Calculated properties

| Formula | Symmetry | Case | Theory | Effective mass of electrons [m_e] |
|---|---|---|---|---|
| Ba2Sc2O5 | C2/m | fixed Sr2Sc2O5 cell | DFT (PBEsol) | 0.75 |
| B2SbAs | Cm | uniaxial strain ε = +1% along [100] | r2SCAN-L | 0.30 |